Within r²SCAN, AcScGa2O6 (space group R-3) is found to have a n(Ac 6d) per atom summed over filled states of 1.0, a centre of gravity of the occupied Ac 6d states with respect to the top of the valence band of -2.34 eV, a n(Ac 5f) per atom summed over filled states of 0.4, a centre of gravity of the occupied Ac 5f states with respect to the top of the valence band of -1.77 eV, a n(O 2p) per atom summed over filled states of 4.9 and a centre of gravity of the occupied O 2p states with respect to the top of the valence band of -1.64 eV.
Within r²SCAN, Mg3Pd4As (space group R-3m, No. 166) is found to have a n(Pd 4d) per atom summed over filled states of 9.5, an occupied Pd 4d band center relative to the Fermi level of -3.23 eV, a n(As 4s) per atom summed over filled states of 1.7, an occupied As 4s band center relative to the Fermi level of -11.44 eV, a n(As 4p) per atom summed over filled states of 3.9 and an occupied As 4p band center relative to the Fermi level of -4.24 eV.
Within r²SCAN, Ti2NiRh2CuAl2 (space group P-4m2, No. 115) is found to have a n(Ti 3d) per atom summed over filled states of 2.8, an occupied Ti 3d band center relative to the Fermi level of -2.50 eV, a n(Ni 3d) per atom summed over filled states of 8.8, an occupied Ni 3d band center relative to the Fermi level of -2.63 eV, a n(Rh 4d) per atom summed over filled states of 8.4 and an occupied Rh 4d band center relative to the Fermi level of -3.36 eV.
Within r2SCAN+U, CsK2VF6 (space group P21/c, No. 14) is found to have a n(F 2p) per atom summed over filled states of 5.7 and a centre of gravity of the occupied F 2p states with respect to the top of the valence band of -4.47 eV.
Within r2SCAN+rVV10, C7H3Br2NO (space group P-1, No. 2) is found to have a n(N 2p) per atom summed over filled states of 3.5, a centre of gravity of the occupied N 2p states with respect to the top of the valence band of -3.23 eV, a n(Br 4p) per atom summed over filled states of 5.0 and a centre of gravity of the occupied Br 4p states with respect to the top of the valence band of -2.44 eV.
FeBr3 (space group R-3) was studied in r2SCAN+U+rVV10, where its n(Fe 3d) per atom summed over filled states equals 5.9, its centre of gravity of the occupied Fe 3d states with respect to the top of the valence band equals -5.83 eV, its n(Br 4p) per atom summed over filled states equals 5.4 and its centre of gravity of the occupied Br 4p states with respect to the top of the valence band equals -1.76 eV.
C-type Yb2Si2O7 was studied in r²SCAN, where its n(O 2p) per atom summed over filled states equals 5.1 and its centre of gravity of the occupied O 2p states with respect to the top of the valence band equals -2.63 eV.
TlCeNiSe3 (space group P21/m, No. 11) was studied in r2SCAN+rVV10, where its n(Ni 3d) per atom summed over filled states equals 8.6, its occupied Ni 3d band center relative to the Fermi level equals -2.30 eV, its n(Se 4p) per atom summed over filled states equals 4.5 and its occupied Se 4p band center relative to the Fermi level equals -2.73 eV.
FeCo6Ge (space group P-6m2) was studied in r²SCAN, where its n(Ge 4p) per atom summed over filled states equals 3.3 and its occupied Ge 4p band center relative to the Fermi level equals -5.00 eV.
Within r²SCAN, CeNiScSe3 (space group Cmcm, No. 63) is found to have a n(Ce 5d) per atom summed over filled states of 1.9, a n(Ce 4f) per atom summed over filled states of 1.3, an occupied Ce 4f band center relative to the Fermi level of -0.66 eV, a n(Ni 3d) per atom summed over filled states of 9.0, an occupied Ni 3d band center relative to the Fermi level of -1.50 eV and a n(Sc 3d) per atom summed over filled states of 1.8.
Within r2SCAN+U+rVV10, FeBrCl2 (space group Imma) is found to have a n(Fe 3d) per atom summed over filled states of 5.9, a centre of gravity of the occupied Fe 3d states with respect to the top of the valence band of -6.29 eV, a n(Br 4p) per atom summed over filled states of 5.4, a centre of gravity of the occupied Br 4p states with respect to the top of the valence band of -1.88 eV, a n(Cl 3p) per atom summed over filled states of 5.5 and a centre of gravity of the occupied Cl 3p states with respect to the top of the valence band of -2.98 eV.
CaPt2AlGe (space group P4/nmm) was studied in r²SCAN, where its n(Ge 4p) per atom summed over filled states equals 3.1 and its occupied Ge 4p band center relative to the Fermi level equals -4.04 eV.
Within r²SCAN, Ta3Mn2Ru (space group P4/mmm, No. 123) is found to have a n(Ta 5d) per atom summed over filled states of 3.9, an occupied Ta 5d band center relative to the Fermi level of -3.45 eV, a n(Mn 3d) per atom summed over filled states of 6.0, an occupied Mn 3d band center relative to the Fermi level of -2.42 eV, a n(Ru 4d) per atom summed over filled states of 7.3 and an occupied Ru 4d band center relative to the Fermi level of -3.82 eV.
AgAu15In4 (space group P4/mmm) was studied in r²SCAN, where its n(Ag 4d) per atom summed over filled states equals 9.9, its occupied Ag 4d band center relative to the Fermi level equals -4.55 eV, its n(Au 5d) per atom summed over filled states equals 9.7, its occupied Au 5d band center relative to the Fermi level equals -4.65 eV, its n(In 5s) per atom summed over filled states equals 1.3 and its occupied In 5s band center relative to the Fermi level equals -6.24 eV.
Within r²SCAN, NbV3Mo6 (space group P-1, No. 2) is found to have a n(Nb 4d) per atom summed over filled states of 4.3, an occupied Nb 4d band center relative to the Fermi level of -2.14 eV, a n(V 3d) per atom summed over filled states of 3.9, an occupied V 3d band center relative to the Fermi level of -1.55 eV, a n(Mo 4d) per atom summed over filled states of 5.2 and an occupied Mo 4d band center relative to the Fermi level of -2.50 eV.
Within r²SCAN, MgV2Te2O10 (space group P-1) is found to have a n(O 2p) per atom summed over filled states of 4.9 and a centre of gravity of the occupied O 2p states with respect to the top of the valence band of -2.82 eV.